| formula | system | method | remark | result |
|---|---|---|---|---|
| 2H-WS2 (P63/mmc) with V on 4.17% of the W sites (7.7×10²⁰ cm⁻³) | bulk layered crystal, periodic array of neutral dopants, at the undoped r2SCAN+rVV10 lattice, no spin-orbit coupling | r²SCAN on r²SCAN+rVV10 geometries | not checked against measurements | energy of the conduction valley at 0.25 of the way from K to H relative to the band edge (undoped host) 0.168 eV; change on doping in the energy of the conduction valley at 0.25 of the way from K to H relative to the band edge -0.036 eV |
| hexagonal 2H-MoSe2 (P63/mmc) with Mo sites 4.17% occupied by Nb (6.7×10²⁰ dopants/cm³) | layered bulk crystal, periodic neutral dopants, pristine r2SCAN+rVV10 cell, no SOC | TASK on r²SCAN+rVV10 geometries | not checked against measurements | energy of the conduction valley at 0.25 of the way from K to H relative to the band edge (undoped host) 0.032 eV; change on doping in the energy of the conduction valley at 0.25 of the way from K to H relative to the band edge 0.019 eV; depth of the valence valley at K below the valence band edge (undoped host) 0.330 eV; change on doping in the depth of the valence valley at K below the valence band edge -0.064 eV |